Relaxed structures from a DFT study of interstitial H near the interface of SiO2 on Si(001) (model 3)

They can include metastable forms and reference structures, such as a clean host or a free molecule. Learned potentials proposed many of the starting structures, and made any amorphous part.

A periodic cell (H13O138Si266, net moment 1 μB), relaxed in HSE06:
417
Lattice="10.8886 10.8886 0 -10.8886 10.8886 0 0.5359 0.1607 30.0152" pbc="T T T"
O -8.067 8.185 0.171
O 2.821 8.184 0.185
O -2.563 2.702 0.274
O -2.567 13.592 0.271
Si 1.668 7.093 0.633
Si -6.946 9.301 0.647
Si 4.41 14.996 0.635
Si 1.666 17.982 0.616
Si 3.93 9.31 0.664
Si -9.59 12.152 0.732
Si 1.294 12.162 0.72
Si -6.483 14.992 0.656
Si -3.42 7.372 0.803
Si -1.733 9.102 0.769
Si -3.634 12.446 0.788
Si 7.257 12.446 0.788
Si -3.426 18.261 0.803
Si -1.735 19.984 0.768
Si -1.447 3.768 0.856
Si -1.453 14.662 0.85
Si 2.838 5.414 1.877
Si 2.837 16.302 1.858
Si -2.554 5.511 1.998
Si -5.299 8.203 1.965
Si 0.1 8.206 1.992
Si 5.587 8.208 1.967
Si -8.048 10.908 1.992
Si 2.824 10.914 1.997
Si -2.559 16.401 1.997
Si 0.102 19.09 1.984
Si -2.576 10.845 2.115
Si 8.314 10.843 2.111
Si -5.207 13.649 2.073
Si 5.68 13.653 2.061
Si 0.066 2.612 2.186
Si 0.061 13.505 2.177
Si 1.503 4.084 3.334
Si -6.656 6.758 3.275
Si 4.236 6.765 3.284
Si -6.652 12.267 3.342
Si 4.236 12.272 3.332
Si 1.504 14.976 3.32
Si -3.905 4.157 3.409
Si -1.161 6.786 3.393
Si -9.423 9.56 3.361
Si -4.036 9.566 3.419
Si 1.461 9.566 3.371
Si 6.854 9.569 3.42
Si -3.903 15.049 3.414
Si -1.159 17.675 3.389
Si -1.239 12.161 3.526
Si 9.647 12.155 3.527
Si -8.023 8.15 4.648
Si 0.18 5.432 4.747
Si -5.321 5.468 4.732
Si -2.595 8.169 4.697
Si 2.868 8.158 4.654
Si -8.018 13.626 4.704
Si 2.873 13.633 4.69
Si 0.183 16.321 4.74
Si -5.315 16.363 4.739
Si -2.592 19.059 4.695
Si -2.585 2.737 4.764
Si -10.731 10.846 4.824
Si -5.341 10.931 4.775
Si 0.159 10.857 4.831
Si 5.546 10.936 4.769
Si -2.58 13.631 4.767
Si -1.195 4.076 6.098
Si -3.947 6.823 6.081
Si 1.536 6.816 6.071
Si -6.698 9.517 6.064
Si -1.244 9.5 6.111
Si 4.195 9.527 6.068
Si -9.372 12.264 6.094
Si -3.955 12.284 6.112
Si 1.53 12.279 6.091
Si 6.928 12.283 6.114
Si -6.664 14.986 6.08
Si -1.186 14.971 6.1
Si 4.22 14.982 6.078
Si -3.938 17.72 6.087
Si 1.535 17.7 6.07
Si -1.244 20.385 6.115
Si -2.577 5.445 7.424
Si -5.313 8.186 7.436
Si 0.148 8.153 7.434
Si 5.584 8.199 7.439
Si -8.033 10.885 7.439
Si 2.867 10.904 7.441
Si -2.563 16.343 7.428
Si 0.147 19.034 7.436
Si 0.153 2.719 7.464
Si 2.881 5.464 7.45
Si -2.583 10.904 7.451
Si 8.3 10.901 7.453
Si -5.304 13.643 7.452
Si 0.172 13.622 7.464
Si 5.576 13.64 7.455
Si 2.877 16.346 7.451
Si 1.52 4.088 8.796
Si -1.21 6.792 8.78
Si 4.242 6.833 8.811
Si 1.492 9.546 8.777
Si -3.958 9.55 8.797
Si 6.934 9.558 8.818
Si -6.668 12.264 8.77
Si -1.2 12.257 8.805
Si 4.229 12.268 8.798
Si 9.665 12.253 8.822
Si -3.918 14.993 8.795
Si 1.524 14.987 8.823
Si 6.954 14.988 8.801
Si -1.201 17.684 8.802
Si 4.235 17.707 8.814
Si 1.488 20.413 8.79
Si 0.151 5.439 10.138
Si -2.584 8.156 10.113
Si 2.864 8.219 10.142
Si -5.318 10.936 10.136
Si -7.996 13.623 10.147
Si -2.575 19.055 10.133
Si 0.149 10.886 10.163
Si 5.583 10.943 10.179
Si -2.551 13.635 10.154
Si 2.893 13.623 10.175
Si 8.295 13.625 10.177
Si 0.16 16.342 10.179
Si 5.609 16.348 10.166
Si -5.264 16.359 10.153
Si 2.854 19.071 10.161
Si 0.144 21.767 10.163
Si -1.213 4.101 11.508
Si -3.917 6.818 11.518
Si 1.517 6.817 11.461
Si -1.242 9.504 11.474
Si 9.653 9.515 11.504
Si -6.678 9.579 11.485
Si 4.21 9.595 11.519
Si -9.352 12.245 11.482
Si 1.532 12.245 11.509
Si -3.95 12.293 11.482
Si -6.616 14.988 11.496
Si -1.197 14.989 11.538
Si 4.266 14.985 11.536
Si -3.908 17.711 11.526
Si 1.518 17.699 11.547
Si 6.922 12.298 11.575
Si 0.172 2.716 12.798
Si 2.932 5.503 12.806
Si 0.095 8.105 12.811
Si -5.303 8.223 12.801
Si 5.599 8.229 12.814
Si -2.653 10.847 12.784
Si 0.181 13.601 12.845
Si -2.562 5.454 12.898
Si -8.012 10.917 12.894
Si 2.864 10.928 12.941
Si 8.285 10.87 12.854
Si -5.249 13.674 12.897
Si 2.925 16.346 12.893
Si -2.552 16.353 12.916
Si 0.104 19.041 12.88
Si 5.582 13.674 12.994
Si -1.276 12.205 14.047
Si 1.558 4.115 14.071
Si 1.457 9.438 14.127
Si 9.692 12.232 14.122
Si 4.288 6.887 14.184
Si -3.988 9.528 14.226
Si 6.911 9.538 14.243
Si -6.586 12.277 14.22
Si 1.57 14.944 14.214
Si 4.29 17.787 14.201
Si 1.471 20.407 14.189
Si -1.219 6.799 14.285
Si -3.915 15.051 14.323
Si 6.995 15.054 14.344
Si -1.214 17.699 14.32
Si 4.206 12.308 14.371
Si 3.088 2.975 15.37
Si 0.007 10.758 15.367
Si 0.24 5.396 15.504
Si 2.845 8.172 15.523
Si 11.003 10.868 15.534
Si -2.502 13.564 15.505
Si 8.429 13.588 15.542
Si 2.837 19.075 15.533
Si -5.116 5.763 15.646
Si -2.628 8.183 15.616
Si 8.264 8.197 15.64
Si -5.291 10.913 15.64
Si 0.223 16.285 15.566
Si 5.701 5.701 15.656
Si 5.599 10.917 15.654
Si 3.04 13.866 15.755
O 1.054 11.783 16.1
O 1.137 0.962 16.388
Si -0.727 3.708 16.768
Si 4.108 4.495 16.797
Si 1.785 6.538 16.84
Si -0.784 14.55 16.755
Si -6.849 9.648 16.88
Si 4.03 9.649 16.881
Si -1.482 9.749 16.864
Si 9.414 9.772 16.906
Si -3.61 12.038 16.898
Si 7.28 12.055 16.899
Si 4.215 15.527 16.858
Si 1.783 17.456 16.881
Si 6.876 7.119 17.231
Si 0.812 12.913 17.233
O 2.327 13.505 17.242
Si -3.968 7.126 17.25
O 2.942 5.503 17.367
O -2.535 10.898 17.394
O 8.316 10.888 17.409
O 3.011 16.508 17.411
Si 0.761 2.071 17.52
H -7.752 10.581 17.604
H 3.105 10.585 17.575
O -5.955 14.74 18.038
H -1.184 4.218 18.069
H -1.219 14.939 18.109
O 5.013 14.91 18.134
O 2.161 2.591 18.155
O 1.052 7.165 18.151
O -0.884 8.983 18.183
O -4.123 12.853 18.219
O 6.747 12.9 18.189
O 1.028 18.068 18.187
O -0.926 19.86 18.229
Si -5.493 8.539 18.381
Si 5.368 8.533 18.394
O -0.13 1.273 18.627
O 0.29 12.139 18.553
Si -4.647 14.25 18.836
O -3.343 4.45 18.919
Si -0.269 7.671 18.915
Si 6.3 14.292 18.874
O -3.439 15.338 18.872
O -1.388 17.301 18.931
Si -0.32 18.53 18.936
O -1.344 6.452 18.964
H 2.362 2.625 19.095
Si -2.911 6.015 19.136
Si -2.967 16.891 19.107
O -4.873 9.803 19.25
O 5.977 9.772 19.31
O -6.124 7.527 19.521
O 4.721 7.488 19.498
Si 0.017 12.133 20.139
Si -0.211 1.201 20.226
O -5.171 14.006 20.332
O 0.182 8.134 20.395
O 5.82 13.981 20.368
O 0.092 18.961 20.44
O -1.569 12.066 20.514
O -3.175 6.303 20.727
Si -5.23 10.382 20.722
O 0.69 10.778 20.732
O -6.245 11.639 20.737
O 9.121 12.02 20.673
O 0.649 13.493 20.7
O -3.222 17.173 20.702
O 0.526 21.62 20.726
O 0.528 2.515 20.797
Si 5.559 10.341 20.775
O 4.633 11.659 20.757
O -7.767 13.725 20.952
O 3.239 13.837 21.022
Si 4.478 7.613 21.099
Si -6.326 7.658 21.128
Si -6.254 13.189 21.194
Si 4.698 13.208 21.224
O 2.972 7.125 21.414
Si 0.044 9.427 21.352
O -3.859 10.897 21.379
O 1.584 15.848 21.419
Si -0.06 20.261 21.385
O 1.506 4.847 21.511
O -5.96 9.186 21.542
O 4.725 9.162 21.517
O 3.04 18.14 21.479
Si 1.691 3.232 21.648
O -1.542 9.681 21.583
O 6.904 10.744 21.557
Si -2.293 11.113 21.618
Si 1.772 14.23 21.584
O 9.245 9.593 21.658
Si 8.466 11.005 21.757
O -5.371 6.674 21.97
O 5.48 6.693 21.96
Si -3.883 6.092 22.173
Si -3.927 16.979 22.152
Si 2.282 6.001 22.341
Si 2.325 16.963 22.325
O -3.929 4.536 22.636
O -3.99 15.419 22.604
O -5.78 13.409 22.724
O 0.773 9.146 22.755
O 5.205 13.381 22.753
O 0.716 20.035 22.773
O 1.566 2.677 23.147
O 3.449 5.216 23.136
O -2.115 11.771 23.073
O 1.518 13.71 23.086
O 3.463 16.139 23.125
O 8.715 11.664 23.196
O 1.326 6.685 23.437
O -3.173 6.927 23.368
O 1.342 17.593 23.431
O -3.205 17.798 23.352
Si -4.75 14.347 23.559
Si 6.185 14.36 23.591
H 1.954 14.133 23.83
H 1.975 3.144 23.881
Si 0.652 8.063 23.941
Si 0.627 18.941 23.954
O -0.881 7.755 24.252
O -0.899 18.59 24.254
O -3.725 13.391 24.352
O 7.202 13.43 24.429
Si -2.811 12.066 24.49
Si 8.037 12.058 24.593
Si 3.894 5.071 24.671
Si -2.307 7.205 24.705
O -5.593 15.172 24.667
O 5.309 15.202 24.66
Si 3.908 15.99 24.657
Si -2.344 18.081 24.693
O -3.713 10.783 24.938
O 7.081 10.819 25.04
O 2.706 4.174 25.324
O 1.35 8.632 25.261
O 2.722 15.097 25.321
O 4.06 17.438 25.336
O 1.306 19.516 25.282
O 4.044 6.514 25.358
O -2.134 5.814 25.53
O -1.605 12.351 25.525
O -2.194 16.696 25.533
O 7.911 8.357 25.636
O 9.256 12.318 25.617
O -2.952 8.346 25.666
O -5.462 8.814 25.752
O 5.396 8.787 25.778
H -8.078 10.58 25.841
Si -4.015 9.539 25.938
H 2.852 10.563 25.895
Si 6.834 9.52 25.977
O 0.735 2.667 26.202
O 0.75 13.564 26.182
Si -6.364 7.643 26.434
Si -8.772 9.429 26.427
Si 2.128 9.411 26.442
Si 4.505 7.609 26.459
Si 2.014 3.546 26.643
Si -0.748 13.119 26.649
Si 2.03 14.443 26.626
Si -0.756 2.23 26.702
O -1.534 3.62 27.029
Si -1.911 5.2 27.012
O -7.676 8.377 27.036
O -1.536 14.498 26.998
Si -1.924 16.075 27.004
O 3.192 8.335 27.066
O 3.135 13.504 27.332
O -3.966 10.172 27.436
O -7.771 13.502 27.357
O -5.577 15.009 27.446
O 5.323 15.018 27.429
O 1.071 9.942 27.548
O 6.9 10.109 27.492
O 1.619 4.768 27.609
O -5.524 6.814 27.554
O 5.364 6.794 27.572
O 1.624 15.648 27.611
O 1.087 20.856 27.556
O -0.699 6.033 27.721
O -0.7 16.909 27.693
O -3.287 5.395 27.825
O -5.529 12.315 27.777
O 5.38 12.314 27.763
O -3.285 16.256 27.847
O -0.541 1.187 27.93
O -0.56 12.054 27.863
Si -6.323 13.693 28.042
Si 4.582 13.695 28.02
Si -4.866 16.309 28.127
Si 6.021 16.326 28.108
Si -4.734 11.103 28.514
Si 6.146 11.099 28.529
Si 0.579 5.522 28.584
Si 0.126 10.759 28.573
Si 11.026 10.756 28.599
Si 0.575 16.409 28.569
O -0.966 9.736 29.207
O 9.929 9.723 29.205
O 1.391 6.704 29.323
O -5.776 10.17 29.328
O 1.384 17.597 29.305
H -3.167 7.286 29.388
O 5.079 10.204 29.352
H -3.175 18.173 29.388
O -3.675 11.806 29.502
O 7.215 11.803 29.505
O 0.015 4.448 29.637
O -6.491 14.005 29.622
O 4.414 14.005 29.601
O 0.003 15.346 29.629
H 2.369 2.349 29.749
O -5.109 16.219 29.731
O 5.777 16.232 29.712
H 2.392 13.258 29.761
O -9.922 11.203 29.908
O 0.961 11.239 29.865

A periodic cell (H13O138Si266, charge -1), relaxed in HSE06:
417
Lattice="10.8886 10.8886 0 -10.8886 10.8886 0 0.5359 0.1607 30.0152" pbc="T T T"
O -8.065 8.187 0.173
O 2.821 8.185 0.176
O -2.565 2.701 0.274
O -2.563 13.591 0.276
Si 1.667 7.093 0.625
Si -6.947 9.308 0.645
Si 3.94 9.306 0.65
Si -6.478 15.001 0.641
Si 4.41 15.003 0.64
Si 1.67 17.984 0.625
Si -9.596 12.166 0.723
Si 1.294 12.165 0.733
Si -3.423 7.372 0.8
Si -1.735 9.101 0.765
Si -3.633 12.446 0.79
Si 7.254 12.447 0.791
Si -3.423 18.262 0.802
Si -1.734 19.991 0.764
Si -1.452 3.77 0.858
Si -1.45 14.661 0.858
Si 2.836 5.412 1.869
Si 2.837 16.304 1.868
Si -2.561 5.511 1.999
Si -5.301 8.205 1.963
Si 0.097 8.201 1.987
Si 5.587 8.204 1.966
Si -8.059 10.912 1.984
Si 2.831 10.909 1.992
Si -2.56 16.401 2
Si 0.098 19.092 1.986
Si -2.579 10.841 2.114
Si 8.309 10.842 2.114
Si -5.213 13.651 2.064
Si 5.675 13.652 2.065
Si 0.059 2.613 2.187
Si 0.062 13.506 2.19
Si 1.501 4.082 3.332
Si -6.655 6.762 3.279
Si 4.231 6.76 3.281
Si -6.66 12.268 3.336
Si 4.231 12.268 3.339
Si 1.503 14.975 3.333
Si -3.909 4.156 3.412
Si -1.164 6.784 3.393
Si -9.427 9.562 3.36
Si -4.038 9.564 3.422
Si 1.46 9.558 3.364
Si 6.851 9.564 3.424
Si -3.91 15.044 3.412
Si -1.163 17.675 3.394
Si -1.245 12.154 3.527
Si 9.643 12.154 3.529
Si -8.027 8.152 4.648
Si 0.175 5.427 4.748
Si -5.324 5.467 4.737
Si 2.859 8.148 4.653
Si -2.601 8.163 4.702
Si -8.025 13.621 4.705
Si 2.864 13.623 4.706
Si 0.177 16.319 4.749
Si -5.325 16.353 4.738
Si -2.6 19.052 4.703
Si -2.59 2.734 4.767
Si 0.15 10.843 4.827
Si -5.351 10.928 4.773
Si 5.54 10.929 4.776
Si -2.592 13.621 4.765
Si 0.152 21.732 4.827
Si -1.2 4.071 6.104
Si -3.951 6.819 6.091
Si 1.529 6.807 6.077
Si -6.706 9.515 6.069
Si -1.251 9.491 6.119
Si 4.183 9.515 6.069
Si -9.379 12.26 6.1
Si -3.967 12.276 6.115
Si 1.51 12.26 6.097
Si 6.924 12.279 6.118
Si -6.674 14.979 6.086
Si -1.2 14.959 6.098
Si 4.218 14.981 6.084
Si -3.952 17.707 6.089
Si 1.533 17.702 6.073
Si -1.249 20.381 6.119
Si -2.581 5.438 7.434
Si 0.138 8.139 7.443
Si -5.322 8.183 7.443
Si 5.564 8.181 7.442
Si -8.042 10.879 7.447
Si 2.845 10.88 7.445
Si -2.582 16.322 7.429
Si 0.141 19.029 7.442
Si 0.146 2.713 7.473
Si 2.87 5.452 7.459
Si -2.598 10.894 7.457
Si 8.295 10.896 7.458
Si -5.319 13.631 7.461
Si 0.143 13.601 7.466
Si 5.572 13.635 7.461
Si 2.875 16.348 7.454
Si 1.51 4.078 8.812
Si -1.213 6.779 8.796
Si 4.225 6.818 8.827
Si -3.971 9.544 8.812
Si 1.479 9.519 8.8
Si 6.918 9.545 8.806
Si -1.231 12.244 8.828
Si 9.659 12.246 8.834
Si -6.682 12.255 8.785
Si 4.208 12.258 8.78
Si -3.938 14.978 8.81
Si 1.51 14.973 8.795
Si 6.955 14.979 8.815
Si -1.214 17.665 8.787
Si 4.234 17.705 8.831
Si 1.48 20.409 8.804
Si -2.592 8.148 10.12
Si 2.872 13.62 10.149
Si -2.599 19.026 10.108
Si 0.146 5.426 10.163
Si 2.843 8.182 10.179
Si -5.336 10.927 10.158
Si 0.134 10.872 10.174
Si 5.551 10.926 10.15
Si -8.011 13.608 10.168
Si -2.596 13.614 10.19
Si 8.295 13.617 10.199
Si -5.287 16.337 10.172
Si 0.142 16.308 10.152
Si 5.614 16.341 10.185
Si 2.847 19.069 10.178
Si 0.134 21.76 10.182
Si -1.205 4.087 11.544
Si -3.901 6.808 11.543
Si 1.504 6.772 11.525
Si -1.253 9.484 11.489
Si 9.623 9.48 11.476
Si -6.692 9.582 11.521
Si 4.197 9.587 11.514
Si -9.367 12.24 11.518
Si 1.527 12.247 11.492
Si -4.006 12.282 11.547
Si 6.879 12.279 11.542
Si -6.644 14.972 11.528
Si -1.21 14.972 11.535
Si 4.248 14.966 11.52
Si -3.929 17.702 11.525
Si 1.505 17.654 11.513
Si 0.099 8.114 12.844
Si -5.298 8.218 12.813
Si 5.563 8.201 12.812
Si -2.661 10.835 12.8
Si 8.21 10.816 12.792
Si 0.173 13.587 12.841
Si 0.071 18.97 12.821
Si 0.177 2.712 12.861
Si -2.531 5.457 12.941
Si 2.929 5.457 12.888
Si -8.032 10.919 12.945
Si 2.852 10.935 12.918
Si -2.569 16.334 12.902
Si 2.916 16.328 12.879
Si -5.324 13.661 12.979
Si 5.553 13.654 12.978
Si 9.598 12.18 14.03
Si 1.522 9.418 14.12
Si -1.267 12.183 14.058
Si 1.431 20.322 14.116
Si 1.573 4.068 14.216
Si 4.218 6.94 14.219
Si 6.864 9.515 14.239
Si 1.567 14.929 14.206
Si 4.283 17.773 14.189
Si -3.984 9.517 14.25
Si -3.923 15.05 14.329
Si 6.961 15.041 14.312
Si -1.235 17.675 14.311
Si -1.17 6.793 14.354
Si -6.679 12.293 14.376
Si 4.201 12.274 14.372
Si 0.044 10.722 15.348
Si 10.869 10.74 15.371
Si 8.31 13.488 15.463
Si -2.502 13.554 15.5
Si 2.82 19.061 15.505
Si 0.247 5.364 15.624
Si -5.125 5.752 15.638
Si 5.748 5.778 15.607
Si 2.596 7.958 15.574
Si -2.614 8.174 15.64
Si 8.232 8.173 15.624
Si 0.219 16.273 15.553
Si 3.037 2.977 15.733
Si 5.513 10.822 15.689
Si -5.285 10.9 15.672
Si 3.039 13.844 15.743
O -9.836 11.731 16.112
O 1.06 11.773 16.091
Si -0.86 3.586 16.662
Si -0.776 14.536 16.744
Si 4.258 4.607 16.843
Si 3.881 9.481 16.791
Si 4.207 15.512 16.845
Si -6.874 9.628 16.87
Si -1.441 9.731 16.874
Si 9.37 9.744 16.871
Si -3.578 12.023 16.916
Si 7.204 11.993 16.884
Si 1.784 17.446 16.86
Si 0.78 2.013 17.201
O 2.292 2.623 17.202
Si -3.98 7.123 17.247
Si 6.884 7.12 17.246
Si 0.816 12.899 17.223
O 2.328 13.498 17.237
O -2.492 10.89 17.392
O 8.318 10.892 17.401
O 3.004 16.495 17.398
O 3.132 5.597 17.505
Si 1.508 5.785 17.565
H 3.053 10.461 17.553
H -7.783 10.563 17.587
H -1.292 3.981 18.017
O -5.791 14.793 18.047
H -1.185 14.94 18.1
O 5.003 14.902 18.126
O -0.864 8.984 18.217
O 6.733 12.89 18.171
O 1.053 18.091 18.165
O -0.908 19.881 18.197
O 1.085 7.174 18.318
Si 5.306 8.52 18.334
O -4.037 12.844 18.251
Si -5.511 8.536 18.376
H 1.054 4.707 18.484
O 0.301 1.268 18.555
O 0.296 12.134 18.553
O -3.355 4.449 18.912
Si -4.525 14.256 18.866
Si 6.295 14.283 18.856
O -3.307 15.331 18.915
O -1.342 17.337 18.946
Si -0.283 18.57 18.92
O -1.354 6.45 18.969
Si -0.282 7.681 18.989
Si -2.922 6.012 19.126
Si -2.914 16.907 19.119
O -4.909 9.82 19.232
O 5.897 9.824 19.178
O -6.116 7.525 19.532
O 4.778 7.498 19.525
Si 0.021 1.254 20.134
Si 0.014 12.141 20.135
O -5.047 14.009 20.362
O 5.824 13.984 20.358
O 0.156 19.026 20.41
O 0.09 8.149 20.492
O -1.573 12.084 20.508
O 9.323 12.078 20.503
O 0.659 2.599 20.723
O -3.196 6.309 20.717
Si -5.246 10.409 20.706
Si 5.622 10.391 20.669
O -10.202 10.78 20.724
O -6.232 11.685 20.744
O 0.651 13.502 20.694
O -3.175 17.194 20.716
O 0.676 10.79 20.752
O 4.635 11.665 20.755
O 3.243 13.844 21.022
O -7.632 13.86 21.017
Si -6.325 7.68 21.133
Si 4.572 7.661 21.121
Si -6.17 13.234 21.214
Si 4.703 13.213 21.215
O 7.028 10.874 21.282
O 1.585 4.963 21.438
Si 0.02 9.466 21.416
O -3.864 10.899 21.356
O 1.59 15.855 21.416
Si 0.033 20.329 21.355
O 3.048 7.255 21.478
O -5.981 9.217 21.531
O 4.922 9.196 21.519
O 3.042 18.151 21.481
Si 1.787 3.344 21.588
O 9.341 9.704 21.603
Si 8.573 11.127 21.587
Si -2.314 11.169 21.63
Si 1.774 14.236 21.576
O -1.552 9.749 21.69
O -5.368 6.714 21.996
O 5.529 6.694 21.987
Si -3.884 6.111 22.17
Si -3.871 16.997 22.168
Si 2.331 6.086 22.327
Si 2.33 16.971 22.32
O -3.939 4.556 22.637
O -5.67 13.406 22.748
O 5.208 13.39 22.746
O -3.916 15.445 22.651
O 0.776 9.203 22.811
O 0.764 20.06 22.762
O 8.696 11.808 23.04
O 1.557 2.818 23.094
O 3.468 5.268 23.134
O -2.184 11.892 23.059
O 1.516 13.719 23.081
O 3.467 16.15 23.125
O 1.349 6.728 23.429
O -3.151 6.94 23.357
O 1.343 17.603 23.423
O -3.143 17.835 23.353
Si -4.7 14.384 23.599
Si 6.184 14.371 23.586
H 1.99 3.252 23.832
H 1.957 14.141 23.822
Si 0.666 18.972 23.942
Si 0.667 8.085 23.965
O -0.862 7.752 24.274
O -0.857 18.648 24.284
O 7.2 13.443 24.429
Si -2.817 12.109 24.516
Si 8.078 12.088 24.492
O -3.71 13.455 24.472
Si 3.91 5.122 24.665
Si -2.299 7.215 24.701
O -5.578 15.227 24.667
O 5.307 15.204 24.663
Si 3.912 16 24.657
Si -2.296 18.107 24.702
O -3.705 10.806 24.941
O 7.176 10.808 24.952
O 2.727 4.225 25.328
O 1.359 8.628 25.301
O 2.723 15.113 25.323
O 4.071 17.446 25.34
O 1.38 19.543 25.256
O 4.056 6.566 25.354
O -2.15 5.82 25.527
O -1.58 12.338 25.531
O 9.322 12.337 25.495
O -2.147 16.713 25.529
O -2.943 8.363 25.656
O 7.944 8.364 25.657
O -5.451 8.824 25.749
O 5.436 8.823 25.754
Si -4.006 9.553 25.932
Si 6.88 9.552 25.938
H -8.036 10.605 25.896
H 2.838 10.596 25.881
O 0.763 2.678 26.177
O 0.76 13.569 26.179
Si -6.344 7.647 26.436
Si 4.542 7.653 26.448
Si -8.738 9.437 26.437
Si 2.146 9.437 26.453
Si -0.736 2.225 26.633
Si 2.036 3.561 26.627
Si 2.034 14.452 26.625
Si -0.735 13.122 26.652
O -1.529 3.603 26.981
Si -1.907 5.185 26.995
O -1.524 14.503 26.994
Si -1.906 16.083 26.999
O -7.651 8.379 27.052
O 3.243 8.391 27.072
O -7.749 13.507 27.329
O 3.137 13.51 27.328
O -3.96 10.176 27.435
O 6.926 10.171 27.443
O -5.565 15.027 27.434
O 5.322 15.024 27.432
O -5.492 6.818 27.549
O 1.632 4.755 27.623
O 5.394 6.821 27.556
O 1.1 9.963 27.572
O 1.629 15.649 27.618
O 1.089 20.834 27.552
O -0.69 6.013 27.701
O -0.69 16.913 27.706
O -3.273 5.368 27.831
O 10.334 12.051 27.85
O -5.511 12.325 27.77
O 5.373 12.323 27.772
O -3.273 16.264 27.833
O -0.545 12.066 27.874
Si -6.307 13.706 28.024
Si 4.579 13.705 28.024
Si -4.854 16.327 28.114
Si 6.035 16.325 28.11
Si -4.729 11.109 28.512
Si 6.156 11.108 28.515
Si 0.582 5.515 28.58
Si 0.133 10.766 28.586
Si 11.021 10.76 28.569
Si 0.582 16.408 28.58
O -0.963 9.736 29.202
O 9.929 9.736 29.201
O 1.388 6.706 29.314
O -5.777 10.18 29.326
O 5.108 10.181 29.33
O 1.392 17.596 29.314
H -3.17 7.284 29.385
H -3.171 18.175 29.387
O -3.668 11.807 29.501
O 7.217 11.807 29.504
O 0.009 4.452 29.639
O -6.483 14.017 29.603
O 4.403 14.019 29.603
O 0.01 15.344 29.638
O -5.105 16.233 29.718
O 5.782 16.234 29.714
H 2.384 2.381 29.767
H 2.385 13.253 29.762
O -9.93 11.248 29.863
O 0.947 11.242 29.893
